| compound | space group | system | theory | remark | defect formation enthalpy ΔHf [eV] |
|---|---|---|---|---|---|
| ordered Hf0.25Zr0.75TiN | Pm | neutral nitrogen monovacancy (next to 5 Ti and 1 Zr), 24-atom simulation cell, with respect to the elemental phases | PBEsol | - | 4.50 |
| In5Ga2P6As | R3m | neutral arsenic-on-gallium antisite (next to 1 As and 3 P), 42-atom simulation cell, with respect to the elemental phases | r2SCAN | - | 2.10 |
| Ca2Pt4Zn3Ga | P-4m2 | neutral interstitial calcium, 30-atom simulation cell, with respect to the elemental phases | PBEsol | - | 1.73 |
| WGeSi | I4mm | neutral O interstitial, 36-atom cell, from the pure elements | OFR2 | doubtful: it includes the strain energy of another functional's geometry | 1.35 |
| La2AsTe | P4/mmm | neutral interstitial tellurium, 32-atom simulation cell, with respect to the elemental phases | OFR2 | doubtful: it includes the strain energy of another functional's geometry | 0.55 |
| ordered Sr0.5Ca0.5Y2S4 | R3m | neutral strontium-on-yttrium antisite (6-fold site), 28-atom simulation cell, with respect to the elemental phases | PBEsol | - | 2.55 |
| HfSnPt2Se8 | C2/m | neutral selenium monovacancy (site 1 of 4), 24-atom simulation cell, with respect to the elemental phases | optB88-vdW | - | 2.10 |
| Y2ZnAl | Fm-3m | neutral Zn-on-Al antisite, 32-atom cell, from the pure elements | LDA | doubtful: it includes the strain energy of another functional's geometry | 0.30 |